In2O3 (space group Ia-3) with 6.25% of the In atoms replaced by Nb (1.9×10²¹ cm⁻³), periodic array of neutral dopants, site beside 6 O, at the undoped r2SCAN lattice, site symmetry 2, no spin-orbit coupling by r²SCAN (remark: not checked against measurements; another form is close in energy, and other methods may prefer it) => shift of the valence band edge on doping (aligned at the host's cores) -0.141 eV, spectral weight kept by the valence band edge 86 %, share of the valence band edge on Nb 0.2 %, spin splitting of the valence band edge (minority minus majority) 0.014 eV, shift of the conduction band edge on doping (aligned at the host's cores) 0.075 eV, spectral weight kept by the conduction band edge 95 %
amorphous InGaZnO4 bearing 6.9 OH groups per square nanometer, C atom (in CO; bonded to O, and to O and In of the surface) of reacted CO (turned into CHO2 (with OH from the slab, on In and Zn)), coverage 0.86 per nm² by r2SCAN ΔSCF on r2SCAN+rVV10 geometries (remark: not checked against measurements; one small patch, and a learned potential made the glass; the surface is metastable, as it has a lower form; other products may be lower) => initial-state part of the C 1s shift (relative to C bonded to O in gaseous CO) 0.72 eV
surface reaction Mo(C2H5)I3(ads) + H(ads) → MoI3(ads) + C2H6(ads) on Mo(110) by rev-vdW-DF2 (remark: this method missed its lab check; further bonds break past the saddle) => activation barrier from the separately adsorbed reactants 0.86 eV
TiCl4 adsorbed on hydroxylated MgO(111), with 13.1 bridging OH per nm², coverage 1.09 per nm², intact by r2SCAN+rVV10 (remark: a bond of the surface opens) => net Bader charge on the adsorbate -0.40 e, vacuum level shift on adsorption 3.46 eV
amorphous Al2O3 surface bearing 7.2 OH groups per nm², MoO2Cl2 adsorbed on a full inhibitor layer of HCOOH (bound by HCOOH + OH* → CHO2* + H2O; 4.5 per nm²), less one molecule per cell,, 1.11 nm² cell by ωB97M-V//r2SCAN+rVV10 (remark: not checked against measurements; one patch of a glass that a learned potential made; the slab has a lower form) => molecular adsorption energy (negative if bound) -0.88 eV
a parallel bilayer of SnS2 on GaS in AbbA BcA stacking, sites lettered from the bottom, anions in capitals, strained to a common lattice by HSE06 on r2SCAN+rVV10 geometries (remark: not checked against measurements) => calculated band gap 1.79 eV
one adsorbed Cu atom on an Pd(110) substrate by GGA-PBEsol => distance to the nearest Pd atom (at its lowest site) 2.45 Å, height above the clean surface's outermost atom (at its lowest site) 1.05 Å, Bader charge (at its lowest site) 0.20 e, magnitude of its Hirshfeld spin moment (at its lowest site) 0.00 μB
the intermediate in the aqueous cleavage of the Ge-Ge bond of GeH(GeH3)(OH)-GeH3 (a cluster model of germanium) by water, 3 further explicit waters, in pure water, direct path with no adduct; at this point: with the bond broken and a new group on the center by B3LYP-D4/C-PCM => Ge-Ge distance (bond to the leaving group) 4.187 Å